| Formula | System | Functional | Remark | Result |
|---|---|---|---|---|
| Pca2_1 ZrO2 (011) slab in vacuum (8 cation layers) | polarization along c, HCl adsorbed on both sides, 1 per side per 38 Å² surface cell | LDA on r2SCAN+rVV10 geometries | not checked against measurements; includes the effect of the field from its faces' net charge; the bare film is only metastable; it may have no barrier to the lower form; only metastable | ΔE per adsorbed HCl with respect to the clean film (negative when adsorption is favored) -2.405 eV |
| freestanding (110)-oriented tetragonal Hf0.5Zr0.5O2 (P42/nmc) thin film with a thickness of 6 cation layers | indexed using lattice parameters 3.6, 3.6 and 5.2 Å, Hf planes alternating with Zr planes, 1 additional peroxidic O per 26 Å² on each of the two surfaces | PBEsol on r2SCAN+rVV10 geometries | not checked against measurements; the bare film is only metastable; it may have no barrier to the lower form; only metastable | reaction energy per O added to the bare film as a peroxide from O2 (negative if favourable) -0.269 eV |
| Pca2_1 HfO2 (011) slab in vacuum (8 cation layers) | polarization along c, H2O adsorbed on both sides, 2 per side per 37 Å² surface cell | r2SCAN on r2SCAN+rVV10 geometries | the same calculation in r2SCAN+rVV10 missed its lab check; includes the effect of the field from its faces' net charge; the bare film is only metastable | ΔE per adsorbed H2O with respect to the clean film (negative when adsorption is favored) -1.718 eV |